Relaxed structures from a DFT study of interstitial C near the interface of amorphous Al2O3 on amorphous InGaZn4O7

They can include metastable forms and reference structures, such as a clean host or a free molecule. Learned potentials proposed many of the starting structures, and made any amorphous part.

A periodic cell (Al104CGa22In22O310Zn88, charge +3, net moment 1 μB), relaxed in HSE06:
547
Lattice="11 11 0 -11 11 0 0 0 25.5228" pbc="T T T"
O 2.187 11.301 0.019
Al 3.621 12.343 0.037
Zn 3.576 15.392 0.009
Zn 0.551 1.361 0.138
Zn 3.619 4.356 0.058
Zn 0.563 12.341 0.132
O -5.365 14.996 0.141
Zn 2.367 6.848 0.179
O -2.406 7.787 0.175
O 5.515 14.841 0.151
O -2.551 18.627 0.224
Al -0.309 4.621 0.309
Zn -5.864 8.639 0.314
Zn 5.071 8.587 0.344
Al -0.297 15.587 0.309
Zn -0.438 7.925 0.432
Zn 2.245 18.026 0.413
O -3.969 9.755 0.538
Ga -4.338 11.517 0.456
Ga 6.639 11.481 0.496
In -3.648 16.658 0.471
In -3.408 5.862 0.648
O 6.967 9.693 0.552
O 3.201 8.777 0.737
O -7.715 8.931 0.717
Zn -2.361 13.363 1.333
O 3.023 5.596 1.434
O 6.009 7.102 1.44
O -4.977 7.244 1.407
Zn 8.618 13.274 1.415
O 3.066 16.622 1.394
O -7.014 12.945 1.626
O 3.972 12.854 1.699
O -0.54 1.582 1.819
O -0.577 12.575 1.791
O -3.226 3.954 2.047
O -3.186 15.125 1.997
O -0.172 4.557 2.096
O 0.812 7.631 2.13
In 7.693 8.423 2.055
In -3.245 8.497 2.089
O 6.872 12.321 2.117
O -4.113 12.403 2.055
O -0.001 15.458 2.055
O 1.263 18.619 2.142
In 5.734 14.188 2.233
In -5.231 14.188 2.296
Zn -6.497 6.524 2.366
Zn 1.343 5.764 2.526
Zn 4.458 6.447 2.457
Zn 2.351 8.865 2.54
O -2.443 6.592 2.561
Zn -8.339 9.032 2.564
Zn 1.439 16.657 2.573
Zn -0.312 10.915 2.74
Zn 10.89 11.018 2.849
O -1.446 20.505 2.752
O -1.465 9.361 2.954
O 1.675 10.666 3.019
Ga 3.048 11.955 3.028
Zn 0.257 2.905 3.104
O -9.115 10.758 3.084
Ga -7.915 12.195 3.068
Zn 0.333 13.824 3.107
O 4.908 15.874 3.307
O -2.579 17.737 3.275
Zn -0.073 19.195 3.279
O -6.186 15.73 3.421
In -2.127 4.838 3.63
Zn -0.516 7.713 3.584
O 3.765 7.888 3.617
O 6.935 9.532 3.598
O -4.032 9.691 3.612
O 2.072 2.6 3.731
O -7.082 7.961 3.666
O 2.175 13.436 3.804
O 4.377 11.006 3.862
Zn 6.269 11.65 3.871
Zn -4.434 11.818 3.94
In -2.49 15.319 4
O -6.407 12.14 4.106
C -1.655 18.061 4.154
O -4.099 13.924 4.309
Ga 8.625 9.995 4.393
O 5.56 13.533 4.363
O 1.853 5.56 4.468
Zn -5.495 8.801 4.51
Zn 5.219 8.96 4.456
O 2.011 16.45 4.473
Ga -2.311 10.003 4.609
In 3.496 14.82 4.607
O -0.85 3.409 4.684
In 3.185 3.954 4.785
O 10.262 11.03 4.797
O -0.716 11.17 4.754
O -0.779 14.307 4.761
O -1.071 17.035 4.753
Zn -5.236 5.697 4.857
O 0.879 8.42 4.934
Zn -5.326 16.633 4.945
O -1.104 6.325 5.015
Zn 1.056 10.37 5.039
O 0.867 19.336 4.99
Zn 2.562 7.391 5.107
Zn 2.638 18.335 5.056
O -2.055 19.049 5.118
O -3.429 4.992 5.324
O 7.706 11.285 5.365
Zn -10.053 10.272 5.452
O -3.252 11.365 5.484
O -4.64 7.342 5.612
O 6.055 7.378 5.643
In 0.474 15.718 5.714
O -3.466 16.19 5.698
In 0.273 4.861 5.754
O -2.095 8.626 5.801
Zn -6.755 11.45 5.832
Zn 4.202 11.464 5.757
Ga -2.862 6.841 5.941
Zn -1.557 12.483 6.025
Zn 9.389 12.469 5.961
O -5.896 9.749 6.135
O -6.363 15.431 6.133
O 4.639 15.623 6.093
O 5.082 9.782 6.199
O 2.353 11.165 6.225
In 6.434 14.218 6.21
O -8.597 11.211 6.28
Ga -3.304 17.95 6.288
In -4.5 14.191 6.363
O 1.779 3.619 6.637
In -0.291 7.982 6.657
O 1.847 14.524 6.719
In -0.317 18.883 6.734
O 3.187 7.752 6.896
Zn 6.598 10.828 6.948
O 3.205 18.757 6.858
Zn -4.353 10.765 6.967
O 5.338 12.459 7.032
Zn 1.535 1.682 7.083
O -5.559 12.441 7.078
Zn 1.52 12.613 7.088
O 8.142 13.373 7.156
Zn -5.68 8.185 7.309
O -2.758 13.438 7.279
O 0.511 6.161 7.426
Zn 5.154 8.258 7.386
O 0.472 17.064 7.373
O 0.636 20.529 7.437
Zn -8.279 9.565 7.543
Zn 2.635 9.597 7.52
O -0.307 1.487 7.568
O 0.696 9.363 7.734
O -0.288 12.436 7.652
O -2.194 18.419 7.675
O -2.277 6.913 7.76
Zn 4.668 5.108 7.998
Zn 4.677 16.096 7.984
O 6.247 15.028 8.213
Zn 2.348 17.738 8.225
Zn 2.241 6.817 8.28
O -4.819 14.98 8.359
Ga 1.952 3.861 8.524
O 5.623 6.745 8.538
O -4.3 9.562 8.468
O 6.687 9.627 8.464
Zn -1.322 2.858 8.551
O -5.437 6.743 8.554
Zn -6.739 12.212 8.628
Zn 4.231 12.152 8.608
Zn -1.257 13.851 8.621
Ga 1.984 14.791 8.572
Zn 0.005 10.832 8.742
Zn 0.032 21.886 8.684
Zn 6.977 13.36 8.839
Zn -3.712 5.627 8.865
O -7.165 10.322 8.933
O 3.802 10.268 8.936
O -8.437 13.148 8.87
O 2.557 13.081 8.941
Zn -3.958 13.31 8.901
Zn -0.781 5.727 8.987
O 3.087 5.149 9.097
O 3.096 16.121 9.121
Zn -0.709 16.671 9.06
In -2.674 8.512 9.192
Zn -3.849 16.482 9.208
O -2.228 4.457 9.344
O 0.377 3.999 9.411
In 8.23 8.642 9.414
O -2.207 15.502 9.367
O 0.405 14.982 9.465
O 9.542 10.191 9.729
O -1.545 10.144 9.756
O 2.246 18.826 9.757
O 2.401 7.696 9.935
O -5.301 12.383 9.988
O 5.685 12.372 9.972
Zn -5.307 10.23 10.144
Zn 5.655 10.272 10.143
O 8.548 13.045 10.095
O -2.394 13.054 10.159
O -0.554 7.129 10.291
O -9.817 11.003 10.263
O 1.151 10.965 10.334
O -0.57 18.136 10.278
O -3.472 7.072 10.435
Zn -5.476 7.256 10.421
Zn 5.446 7.293 10.407
O -3.503 18.044 10.489
In -8.155 9.626 10.714
In 2.818 9.603 10.736
Ga -2.445 11.38 10.911
Ga 8.586 11.4 10.869
In -8.838 12.716 10.993
In 2.142 12.678 11.036
Ga -2.588 3.683 11.128
Ga 1.077 7.26 11.105
Ga 1.082 18.291 11.051
O -6.265 8.821 11.243
Ga -2.536 14.665 11.194
Zn 3.44 5.12 11.263
O 4.756 8.863 11.27
O 7.292 10.194 11.253
O -4.368 14.938 11.338
Zn 3.476 16.097 11.291
Zn 0.393 4.391 11.392
O -3.837 10.375 11.409
Ga -5.584 13.507 11.41
Ga 5.396 13.474 11.416
O 6.59 14.897 11.353
Zn -0.241 9.969 11.476
O -7.29 14.199 11.454
O 3.696 14.178 11.496
Zn 0.448 15.399 11.454
Zn -0.186 21.028 11.455
Zn -2.025 6.952 11.762
O -7.502 11.328 11.818
O 3.507 11.309 11.826
Zn -2.001 17.93 11.787
O -1.407 4.931 11.851
O -1.366 15.938 11.876
O -6.054 6.142 11.971
O 4.934 6.144 11.952
O 1.721 16.805 12.032
O 1.218 19.83 12.042
O 1.689 5.755 12.068
O 1.191 8.807 12.08
O 0.729 2.657 12.162
O 9.771 11.437 12.241
O 0.73 13.653 12.194
O -1.228 11.425 12.26
O -1.561 19.648 12.646
O -1.587 8.652 12.667
Zn -4.529 5.294 12.797
Zn -4.536 16.322 12.804
O -2.555 2.635 12.882
O -2.538 13.65 12.92
Zn -6.258 7.855 13.005
Zn 4.733 7.85 13.009
Zn 7.777 9.566 13.046
Zn -3.246 9.575 13.066
O 5.653 12.603 13.122
O -5.359 12.658 13.132
Ga -0.813 2.013 13.172
Ga -0.805 12.987 13.188
Al -6.862 11.54 13.419
Al 4.134 11.528 13.43
O -3.002 6.238 13.619
O -2.987 17.243 13.627
Zn 0.015 8.574 13.742
Zn 0.044 19.577 13.709
Zn -1.334 5.287 13.813
Zn -1.325 16.288 13.847
O 3.004 7.531 13.887
O 3.013 18.549 13.891
Al 2.006 6.067 14.051
O -4.65 8.331 14.117
O 6.358 8.328 14.1
Ga -3.887 13.429 14.143
Ga 7.113 13.416 14.122
Zn -6.679 14.26 14.118
Zn 4.313 14.267 14.112
Al 2.022 17.09 14.067
Zn 1.585 2.679 14.162
O 2.726 4.424 14.232
O 0.218 6.656 14.241
Zn 1.584 13.686 14.188
O 2.725 15.441 14.235
O 0.235 17.668 14.243
O -6.758 9.993 14.335
O 4.234 9.977 14.342
O -7.792 12.664 14.285
O 3.213 12.669 14.285
O -4.809 15.08 14.345
O 6.179 15.059 14.345
O 0.218 1.247 14.43
O -0.498 3.709 14.397
O -0.473 14.718 14.414
O 0.227 12.247 14.454
O 7.222 10.642 14.594
O -3.788 10.655 14.619
O 1.25 20.634 14.847
O 1.246 9.629 14.87
Al -3.43 7.313 14.986
Al -8.13 8.937 14.955
Al 2.859 8.916 14.957
Al -3.425 18.321 14.991
Al 5.802 9.765 15.249
Al -5.202 9.771 15.267
Al -10.627 11.002 15.57
Al 0.375 11.001 15.595
O -1.946 7.816 15.838
O -3.188 12.895 15.777
O 7.8 12.885 15.764
O -1.945 18.822 15.851
O 4.341 5.686 15.998
O 1.82 6.006 15.989
O -1.284 10.415 15.96
O 9.717 10.418 15.955
Al -2.866 11.186 15.989
Al 8.132 11.179 15.978
O 4.348 16.695 16.015
O 1.83 17.019 16.002
Al -0.252 3.756 16.115
Al 2.955 4.438 16.149
Al 0.181 6.698 16.067
Al -0.234 14.777 16.13
Al -5.106 15.78 16.07
Al 5.895 15.774 16.071
Al 0.193 17.718 16.072
O -4.181 6.368 16.24
O -6.399 14.244 16.169
O 4.588 14.251 16.174
Al 2.965 15.447 16.165
O -4.193 17.378 16.232
O 1.487 3.255 16.259
O 1.5 14.267 16.275
O 5.337 11.164 16.545
O -0.904 5.402 16.58
O -7.803 8.425 16.595
O 3.189 8.399 16.596
O -5.664 11.16 16.558
O -0.892 16.422 16.587
O -4.609 8.903 16.702
O 6.393 8.905 16.686
O -3.608 4.146 16.981
Al -1.271 8.957 16.968
O -3.6 15.161 16.983
Al -1.265 19.968 16.974
O 0.327 8.18 17.071
O -10.097 11.534 17.076
O 0.886 11.557 17.099
Al -6.155 12.779 17.117
Al 4.839 12.781 17.113
O 0.337 19.198 17.076
O -1.156 2.852 17.251
O -1.149 13.883 17.262
Al 3.506 6.498 17.389
Al 3.519 17.5 17.415
Al 1.612 1.998 17.533
Al -2.459 5.36 17.538
Al -3.037 13.538 17.536
Al 7.958 13.524 17.529
Al -2.446 16.367 17.544
Al 1.614 13.012 17.553
O -3.257 11.029 17.73
O 7.742 11.022 17.724
Al -4.571 7.461 17.8
Al 6.423 7.46 17.786
Al 1.917 8.639 17.83
Al 1.932 19.659 17.827
O 3.067 4.729 17.923
O -7.717 12.537 17.931
O 3.284 12.534 17.937
O 3.075 15.74 17.942
Al -4.905 10.248 17.976
Al 6.09 10.247 17.959
O -4.83 13.344 18.208
O 6.166 13.327 18.207
O -5.97 6.566 18.441
O 5.02 6.565 18.416
O -3.213 6.596 18.567
O 2.413 7.182 18.614
O -3.216 17.604 18.562
O 2.428 18.209 18.628
O -1.524 9.432 18.661
O -1.518 20.439 18.672
O -8.775 10.04 18.838
O 2.218 10.028 18.824
O 1.085 2.941 18.925
O 1.096 13.959 18.943
Al -0.811 3.067 19.105
O -1.83 4.571 19.09
O -5.005 8.826 19.076
O 5.982 8.825 19.056
O -2.21 12.909 19.102
O 8.773 12.903 19.105
Al -0.805 14.084 19.11
O -1.825 15.59 19.102
Al -2.051 11.146 19.23
Al 8.94 11.145 19.241
Al -7.664 11.346 19.236
Al 3.325 11.332 19.231
O -5.907 11.139 19.305
O 5.084 11.12 19.308
Al 2.493 4.184 19.465
Al 2.523 15.197 19.495
Al -5.267 14.111 19.712
Al 5.749 14.098 19.717
Al -1 8.499 20.047
O -4.543 4.691 20.053
O 1.127 5.285 20.062
Al -2.814 5.62 20.143
Al -5.799 5.934 20.079
Al 5.177 5.938 20.053
O 0.726 8.407 20.123
O -7.07 14.116 20.085
O 3.956 14.111 20.104
O -4.556 15.704 20.053
O 1.151 16.313 20.073
Al -2.819 16.641 20.141
Al -0.987 19.523 20.064
O 0.736 19.426 20.157
Al 2.013 6.95 20.312
O -0.318 11.253 20.25
O 10.669 11.258 20.255
Al 2.04 17.974 20.333
Al 1.184 10.137 20.401
Al -9.814 10.167 20.397
O -1.656 6.987 20.458
Al 5.026 8.661 20.534
O -3.24 10.813 20.541
O -1.674 18.024 20.468
O 3.561 5.589 20.623
Al -5.944 8.643 20.563
O 7.758 10.796 20.564
O 3.583 16.578 20.642
Al 6.102 11.337 20.824
O -8.551 11.449 20.771
Al -4.891 11.352 20.831
O 2.452 11.416 20.77
O 3.301 8.352 20.948
O -0.478 3.021 20.951
O -7.668 8.331 20.977
O -0.471 14.041 20.953
O -5.112 13.071 21.133
O 5.914 13.055 21.138
O -5.13 7.16 21.188
O 5.841 7.174 21.153
Al 0.56 4.358 21.414
Al 0.582 15.369 21.407
O -1.482 9.183 21.626
O -5.7 10.002 21.637
Al -0.242 12.428 21.646
Al -0.254 1.42 21.671
O 5.308 9.985 21.65
O -1.461 20.198 21.666
Al -6.768 13.621 21.81
Al 4.274 13.626 21.836
O 2.177 3.78 22.049
O -2.629 5.543 22.013
O 2.192 14.759 22.03
O -2.607 16.548 22.009
O 1.822 6.641 22.116
O 1.848 17.658 22.14
Al -1.969 7.293 22.172
Al -2.583 10.492 22.2
Al 8.381 10.473 22.24
Al -1.966 18.289 22.189
O -10.049 10.112 22.328
O 0.965 10.054 22.338
Al 3.271 5.351 22.479
O -1.75 12.128 22.499
Al 3.3 16.327 22.498
Al -8.646 11.333 22.558
Al 2.357 11.312 22.553
O 9.251 12.088 22.554
Al -7.994 8.061 22.745
Al 2.954 8.091 22.704
O 3.965 12.147 22.764
O -7.044 12.156 22.767
O -6.312 15.071 22.771
O 4.721 15.067 22.823
O 1.071 1.63 22.941
O 1.079 12.601 22.917
O -0.193 15.849 22.941
O -0.211 4.824 22.959
Al 5.945 7.237 23.006
O -3.348 7.91 23.02
O 7.627 7.921 22.989
O -4.152 11.328 22.976
O 6.843 11.309 23.02
O 4.188 6.851 23.129
Al -5.008 7.207 23.073
O -6.77 6.812 23.16
Al -2.046 4.59 23.331
O -0.571 7.501 23.26
Al -0.378 9.312 23.348
O -3.429 14.38 23.345
Al -2.003 15.564 23.296
O -0.565 18.51 23.319
Al -0.386 20.361 23.293
Al -5.92 10.572 23.355
Al 5.06 10.584 23.366
O 7.573 14.368 23.409
O -7.744 9.853 23.457
O 3.261 9.857 23.475
Al -3.088 12.66 23.504
Al 0.797 6.373 23.617
Al 7.909 12.648 23.557
Al 1.649 14.254 23.745
Al 0.872 17.343 23.65
Al 1.659 3.288 23.763
O 8.941 9.893 23.918
O -2.024 9.959 23.867
Al -4.96 15.196 23.877
O -5.225 8.881 24.045
Al 6.053 15.203 24.003
O 2.311 5.125 24.096
O 5.747 8.844 24.073
O 2.276 16.079 24.073
O -4.514 16.868 24.071
O -4.461 5.868 24.225
O 1.921 7.89 24.174
O 1.97 18.861 24.232
Al -3.27 8.895 24.531
Al 7.636 8.859 24.529
O -7.951 13.756 24.733
O 2.987 13.724 24.774
Al -8.868 9.584 24.965
Al 2.119 9.566 24.986
O 0.351 14.157 25.026
O 0.3 20.549 25.014
O 0.419 3.198 25.099
O -1.917 4.77 25.108
O 0.302 9.558 25.063
O -5.941 11.426 25.056
O 5.046 11.402 25.08
O -1.923 15.756 25.081
O -2.981 12.511 25.232
O 8.023 12.445 25.281
O 0.381 6.175 25.407
O 0.346 17.18 25.428
O -8.835 11.335 25.482
Al -7.38 12.343 25.515
Zn -0.629 18.875 25.506
